Relaxed structures from a DFT study of the gas-phase abstraction Cu(dmap)2 + OH → Cu(CH3N(CH3)CH2C(CH3)O)(dmap) + H2O; dmap: 1-dimethylamino-2-propoxide

They can include metastable forms and fragments. Learned potentials proposed many of the starting structures.

The products' complex (10 C, 1 Cu, 25 H, 2 N and 3 O atoms, singlet), relaxed in ωB97X-D3(BJ):
41
pbc="F F F"
Cu -0.689 -0.539 0.19
C 0.416 3.407 0.052
H 0.586 4.025 0.947
H 1.339 2.844 -0.164
H 0.156 4.035 -0.81
C -0.645 2.364 0.281
H 1.802 -0.322 1.115
O -1.447 2.048 -0.574
C -0.629 1.726 1.666
H -0.991 2.479 2.397
H 0.419 1.499 1.91
N -1.404 0.48 1.762
C -2.853 0.742 1.745
H -3.39 -0.214 1.805
H -3.126 1.25 0.814
H -3.144 1.368 2.611
C -1.041 -0.228 3.006
H -1.286 0.389 3.893
H -1.611 -1.165 3.062
H 0.034 -0.459 2.997
C 2.438 0.696 -2.242
H 1.737 1.494 -2.538
H 2.853 0.236 -3.155
H 3.265 1.159 -1.681
C 1.718 -0.32 -1.349
H 2.463 -1.111 -1.091
O 1.21 0.272 -0.203
C 0.597 -0.994 -2.163
H 1.013 -1.615 -2.982
H -0.03 -0.206 -2.611
N -0.296 -1.819 -1.315
C 0.424 -2.971 -0.749
H -0.279 -3.587 -0.171
H 1.215 -2.622 -0.072
H 0.87 -3.593 -1.549
C -1.451 -2.275 -2.094
H -1.998 -1.405 -2.485
H -1.138 -2.911 -2.946
H -2.127 -2.855 -1.451
O 2.044 -0.745 2.008
H 2.979 -0.555 2.134

The reactants' complex (10 C, 1 Cu, 25 H, 2 N and 3 O atoms, singlet), relaxed in ωB97X-D3(BJ):
41
pbc="F F F"
Cu -0.145 -1.03 -0.132
C -0.653 0.361 -3.899
H 0.06 0.668 -4.681
H -1.356 1.192 -3.72
H -1.226 -0.502 -4.267
C 0.075 -0.011 -2.61
H 0.759 -0.852 -2.824
O -0.881 -0.41 -1.661
C 0.882 1.18 -2.071
H 0.178 2.014 -1.917
H 1.633 1.514 -2.819
N 1.512 0.877 -0.784
C 2.727 0.08 -0.942
H 3.089 -0.228 0.05
H 2.508 -0.831 -1.51
H 3.526 0.657 -1.453
C 1.821 2.08 -0.027
H 0.925 2.71 0.084
H 2.181 1.804 0.976
H 2.605 2.697 -0.516
C 0.464 -1.529 3.826
H 1.21 -0.72 3.862
H 0.997 -2.489 3.896
H -0.207 -1.438 4.696
C -0.311 -1.469 2.514
H -1.06 -2.29 2.521
O 0.575 -1.608 1.436
C -1.037 -0.14 2.337
H -0.308 0.672 2.474
H -1.875 0.01 3.041
N -1.517 -0.064 0.937
C -2.729 -0.879 0.715
H -2.545 -1.918 1.016
H -3.574 -0.476 1.301
H -2.968 -0.856 -0.356
C -1.778 1.319 0.524
H -2.609 1.743 1.115
H -0.875 1.919 0.685
H -2.026 1.322 -0.545
O 0.766 -2.304 -1.004
H 1.188 -2.773 -0.27
